When HfAg2 (P4/nmm) is calculated with BLYP (remark: doubtful), the DOS near E_F (about ±0.2 eV) is 0.388 states/eV per atom. We ran DFT (PBEsol) on Mo3Bi (Pm-3n) (remark: doubtful) and found that its DOS near E_F (about ±0.2 eV) is 0.801 states/eV per atom. When TiNi5 (Cmmm) is calculated with DFT-LDA, the DOS near E_F (about ±0.2 eV) is 0.982 states/eV per atom. When Nb2AsP (Imm2) is calculated with BEEF-vdW, the DOS near E_F (about ±0.2 eV) is 0.189 states/eV per atom and the mean magnitude of the group velocity on the Fermi surface is 3.224 10⁵ m/s. We ran r2SCAN meta-GGA on B5N4Sb (Imm2) and found that its DOS near E_F (about ±0.2 eV) is 0.163 states/eV per atom. When La2GaAl2Ge (P-6m2) is calculated with LDA (VWN), the DOS near E_F (about ±0.2 eV) is 0.461 states/eV per atom. We ran AM05 on Cu2Zn3 (P-3m1) (in the unit cell of Cu2Al3) and found that its DOS near E_F (about ±0.2 eV) is 0.355 states/eV per atom. We ran DFT (PBEsol) on CuPtF6 (R-3) and found that its DOS near E_F (about ±0.2 eV) is 0.683 states/eV per atom, its spin polarization near the Fermi level is -99.87 %, its arithmetic mean of the Voigt and Reuss shear moduli is 14.99 GPa, its polycrystalline Young's modulus (Hill) is 39.71 GPa, its elastic stiffness c11 is 49.94 GPa and its elastic stiffness c12 is 18.22 GPa. We ran r2SCAN meta-GGA on TaNi6Sn (P4/mmm) (+2% biaxial (110) strain at constant perpendicular cell length) and found that its DOS near E_F (about ±0.2 eV) is 0.586 states/eV per atom, its strain energy per atom is 14.16 meV atom⁻¹ and its mean in-plane stress σ_∥ (positive = tensile) is 8.683 GPa. We ran MS2 on LiPdGa2 (Fm-3m) and found that its DOS near E_F (about ±0.2 eV) is 0.212 states/eV per atom and its mean magnitude of the group velocity on the Fermi surface is 11.09 10⁵ m/s. We ran HSE06 hybrid DFT on CaNiGe (P4/nmm) and found that its DOS near E_F (about ±0.2 eV) is 0.527 states/eV per atom. When BaSrCuZn (R3m) is calculated with HSE12+SOC, the DOS near E_F (about ±0.2 eV) is 0.642 states/eV per atom. When Hf2VMo2 (R-3m) (+1.2% [11-20] uniaxial strain) is calculated with HSE06 hybrid DFT, the DOS near E_F (about ±0.2 eV) is 0.723 states/eV per atom, the strain energy per atom is 0.866 meV atom⁻¹ and the σ (uniaxial, tension positive) is 1.340 GPa. We ran DFT-LDA on HfNbVN3 (Cm) and found that its DOS near E_F (about ±0.2 eV) is 0.559 states/eV per atom. We ran vdW-DF-C09 on HfCu4Au (F-43m) (in the unit cell of HfNi4Au) and found that its DOS near E_F (about ±0.2 eV) is 0.520 states/eV per atom. We ran r2SCAN meta-GGA on AgCu7 (P4/mmm) and found that its DOS near E_F (about ±0.2 eV) is 0.286 states/eV per atom.